Computed values

tetragonal (P42/nmc) Hf0.75Zr0.25O2 with Al on 6.25% of the cation sites and compensating vacancies on 1.56% of the O sites, stress-free, one quasi-random Hf23Zr7Al2O63 cell / HSE06 on r²SCAN+rVV10 geometries (remark: the same calculation in r2SCAN+rVV10 missed its lab check; the tetragonal cell is distorted, and is tetragonal only on average) / relative energy with respect to the ferroelectric Pca2_1 phase: 21.0 meV per formula unit